compound, system, method, remark, "infrared intensity (per cell, summed over both in-plane directions) [km/mol]"
amorphous SiO2 with 4.1 OH/nm², "band of the O-H stretch of hydrogen-bonded OH bonded to Si (the higher in wavenumber of 2 such; one mode per cell) at the reacting site before the step O-H* + O-Hf(OH)3* → (O)2Hf(OH)2* + H2O (earlier: HfCl4 binds at O-H and loses Cl as HCl, then H2O replaces the grafted group's Cl with OH, releasing HCl (three times)), 1.5 nm² per periodic cell", GGA-PBEsol, "not checked against measurements; one small patch, and a learned potential made the glass; rough, from few k-points", 1300